First-principles data

DFT (LDA) predicts that the (10-10) face of ordered Sn0.5Ge0.5 in P6_3/mmc, hexagonal (10.1 Å slab) has an electron work function of 4.25 eV.
DFT (LDA) predicts that a sheet of C in R-3m (1 layer) has a cleavage energy Ecl of 0.14 J m-2.